Calculations on orthorhombic RbUNbO6 (Imma, orthorhombic) with r2SCAN yield a field gradient Vzz (Rb) of -0.73 ×10²¹ V/m², a field gradient's asymmetry (Rb) of 0.38, a quadrupole coupling size (Rb) of 2.35 MHz, a highest NQR line (Rb) of 1.20 MHz, a field gradient Vzz (U) of 8.35 ×10²¹ V/m² and a field gradient's asymmetry (U) of 0.28.
With r2SCAN, we obtain for Pd7InSe2 (I4/mmm) a field gradient Vzz (In) of -2.01 ×10²¹ V/m², a field gradient's asymmetry (In) of 0.00, a quadrupole coupling size (In) of 37.4 MHz, a highest NQR line (In) of 6.24 MHz, a field gradient Vzz (Se) of 1.08 ×10²¹ V/m² and a field gradient's asymmetry (Se) of 0.00.
With r2SCAN, we obtain for rhombohedral Ba2LaIr (R3m, rhombohedral) a field gradient Vzz (La) of 3.69 ×10²¹ V/m², a field gradient's asymmetry (La) of 0.00, a quadrupole coupling size (La) of 18.4 MHz and a highest NQR line (La) of 3.94 MHz.
With r²SCAN+rVV10, we obtain for hexagonal Y6AuBi2 (P-62m, hexagonal) a field gradient Vzz (Bi) of -4.05 ×10²¹ V/m², a field gradient's asymmetry (Bi) of 0.00, a quadrupole coupling size (Bi) of 41.3 MHz and a highest NQR line (Bi) of 6.89 MHz.
With r2SCAN, we obtain for HgCdO2 (C2/m) a field gradient Vzz (Cd) of 4.62 ×10²¹ V/m², a field gradient's asymmetry (Cd) of 0.53, a field gradient Vzz (O) of 12.0 ×10²¹ V/m², a field gradient's asymmetry (O) of 0.02, a quadrupole coupling size (O) of 7.40 MHz and a highest NQR line (O) of 2.22 MHz.
Calculations on Ac4Mg3Cd (P4/mmm) with r2SCAN yield a field gradient Vzz (Cd) of -2.30 ×10²¹ V/m² and a field gradient's asymmetry (Cd) of 0.00.
With r2SCAN, we obtain for orthorhombic Ba2Y(CO3)2F3 (Pbcn, orthorhombic) a field gradient Vzz (Ba) of -7.90 ×10²¹ V/m², a field gradient's asymmetry (Ba) of 0.55, a quadrupole coupling size (Ba) of 45.1 MHz, a highest NQR line (Ba) of 23.7 MHz, a field gradient Vzz (Y) of 1.36 ×10²¹ V/m² and a field gradient's asymmetry (Y) of 0.28.
Calculations on monoclinic Cs2GaP3O10 (P2_1/c, monoclinic) with r2SCAN yield a field gradient Vzz (Ga) of -1.29 ×10²¹ V/m², a field gradient's asymmetry (Ga) of 0.54, a quadrupole coupling size (Ga) of 5.35 MHz and a highest NQR line (Ga) of 2.80 MHz.
With r²SCAN+U, we obtain for NaCaPuF6 (P3) a field gradient Vzz (Na) of 1.34 ×10²¹ V/m², a field gradient's asymmetry (Na) of 0.13, a quadrupole coupling size (Na) of 3.37 MHz, a highest NQR line (Na) of 1.69 MHz, a field gradient Vzz (Ca) of 0.34 ×10²¹ V/m² and a field gradient's asymmetry (Ca) of 0.85.
Calculations on orthorhombic Ag5PS4Br2 (Amm2, orthorhombic) with r2SCAN yield a field gradient Vzz (P) of -0.33 ×10²¹ V/m², a field gradient's asymmetry (P) of 0.80, a field gradient Vzz (Br) of -15.5 ×10²¹ V/m², a field gradient's asymmetry (Br) of 0.38, a quadrupole coupling size (Br) of 116 MHz and a highest NQR line (Br) of 59.3 MHz.
Calculations on Ga2Al5 (R-3m) with r2SCAN yield a field gradient Vzz (Ga) of -1.08 ×10²¹ V/m², a field gradient's asymmetry (Ga) of 0.00, a quadrupole coupling size (Ga) of 4.46 MHz and a highest NQR line (Ga) of 2.23 MHz.
With r2SCAN, we obtain for rhombohedral Ba6RhAu2S (R3, rhombohedral) a field gradient Vzz (Rh) of -0.15 ×10²¹ V/m², a field gradient's asymmetry (Rh) of 0.00, a field gradient Vzz (S) of -0.25 ×10²¹ V/m², a field gradient's asymmetry (S) of 0.00, a quadrupole coupling size (S) of 0.424 MHz and a highest NQR line (S) of 0.212 MHz.
With r²SCAN+U+rVV10, we obtain for Rb2CuBr4 (P4/mmm) a field gradient Vzz (Rb) of 1.26 ×10²¹ V/m², a field gradient's asymmetry (Rb) of 0.76, a quadrupole coupling size (Rb) of 4.08 MHz, a highest NQR line (Rb) of 2.23 MHz, a field gradient Vzz (Cu) of -5.28 ×10²¹ V/m² and a field gradient's asymmetry (Cu) of 0.00.
Calculations on orthorhombic NbNi4 (Imma, orthorhombic) with r2SCAN yield a field gradient Vzz (Nb) of -0.68 ×10²¹ V/m², a field gradient's asymmetry (Nb) of 0.43, a quadrupole coupling size (Nb) of 5.24 MHz and a highest NQR line (Nb) of 0.859 MHz.
Calculations on G-phase Hf6Ni16Si7 with r2SCAN yield a field gradient Vzz (Hf) of 13.8 ×10²¹ V/m², a field gradient's asymmetry (Hf) of 0.00, a quadrupole coupling size (Hf) of 1126 MHz and a highest NQR line (Hf) of 241 MHz.
With r²SCAN+rVV10, we obtain for rhombohedral NdBr2F (R3m, rhombohedral) a field gradient Vzz (F) of -5.70 ×10²¹ V/m² and a field gradient's asymmetry (F) of 0.00.